DFT results

According to r2SCAN (VASP), interstitial hydrogen at an extrinsic stacking fault (ESF) on the (111) plane of gallium arsenide [F-43m, No. 216] (q = +1, with respect to the lowest-energy bulk site on the polar fault's low-energy side) (remark: not checked against measurements; uncertain by about 0.005 eV from the potential step across the fault) has a defect site energy at a distance of 0.1 Å from the central plane of the fault in the cation-face direction (coordination: 1 As) of 0.010 eV, a defect site energy at a distance of 1.6 Å from the central plane of the fault in the cation-face direction (coordination: 1 As) of -0.016 eV, a site energy E<sub>site</sub> for a position adjacent to 1 As and offset 1.7 Å from the middle of the fault toward the anion-polar face of -0.008 eV, a defect site energy at a distance of 3.4 Å from the central plane of the fault in the cation-face direction (coordination: 1 As) of -0.055 eV, a defect site energy at a distance of 4.9 Å from the central plane of the fault in the cation-face direction (coordination: 1 As) of -0.006 eV and a site energy E<sub>site</sub> for a position adjacent to 1 As and offset 5.9 Å from the middle of the fault toward the anion-polar face of 0.491 eV.
At the r2SCAN (VASP) level, P on Ge's site at the extrinsic stacking fault on (111) in Ge [Fd-3m] (charge +1, relative to its site in the bulk) (remark: not checked against measurements) shows an E<sub>seg</sub> (cubic stacking, 1.2 Å from the fault midplane) of -0.017 eV, a relative energy of the site with local hexagonal stacking at a distance of 2.0 Å from the middle of the fault of -0.018 eV, a relative energy of the site with local hexagonal stacking at a distance of 4.5 Å from the middle of the fault of -0.012 eV, an E<sub>seg</sub> (cubic stacking, 5.3 Å from the fault midplane) of -0.018 eV and an E<sub>seg</sub> (cubic stacking, 8.6 Å from the fault midplane) of -0.003 eV.
According to HSE06 on r2SCAN geometries (VASP), interstitial Na at the intrinsic stacking fault on (111) in SiC [F-43m] (charge +1, relative to its lowest site in the bulk on the polar fault's lower-energy side) (remark: not checked against measurements; uncertain by about 0.01 eV from the potential step across the fault) has a site energy at 1.2 Å from the fault center toward the cation face, next to 3 C and 3 Si of -1.318 eV.
According to PBEsol on rescaled r2SCAN geometries (VASP), interstitial platinum at an extrinsic stacking fault (ESF) on the (111) plane of silicon [Fd-3m, No. 227] (charge state 0, relative to its most stable bulk site) (remark: not checked against measurements) has a relative energy of the site adjacent to 6 silicon atoms at a distance of 1.7 Å from the middle of the fault of -0.184 eV.
At the PBEsol on rescaled r2SCAN geometries (VASP) level, Te substituting for P at the (110) antiphase boundary in gallium phosphide [F-43m, No. 216] (after in-plane sliding from the ideal configuration, defect charge +1, with respect to the same defect in the bulk) (remark: not checked against measurements; the reference site may not be converged) shows a site energy at 1.0 Å from the fault center with 1 P and 3 Ga neighbors of 0.275 eV, a relative energy of the site adjacent to 4 gallium atoms at a distance of 2.9 Å from the middle of the fault of 0.055 eV and a relative energy of the site adjacent to 4 gallium atoms at a distance of 4.8 Å from the middle of the fault of -0.012 eV.
According to PBEsol on rescaled r2SCAN geometries (VASP), Pd substituting for Al at the (111) coherent twin boundary in aluminum [Fm-3m, No. 225] (with respect to the same site in the bulk) (remark: not checked against measurements) has a relative energy of the site with local hexagonal stacking at a distance of 0.0 Å from the middle of the fault of 0.017 eV, an E<sub>seg</sub> (cubic stacking, 2.3 Å from the fault midplane) of 0.084 eV and an E<sub>seg</sub> (cubic stacking, 4.6 Å from the fault midplane) of -0.021 eV.
According to HSE06 on r2SCAN geometries (VASP), Tl substituting for In at the (111) coherent twin boundary in indium phosphide [F-43m, No. 216] (rotation-type twin, net charge 0, vs. the equivalent bulk site) (remark: not checked against measurements) has a relative defect energy ΔE at a hexagonal (h) site 1.3 Å from the fault mid-plane towards the anion-polar face of -0.001 eV and an E<sub>site</sub> at d = 2.1 Å from the fault center (cation-face side, cubic layer) of 0.009 eV.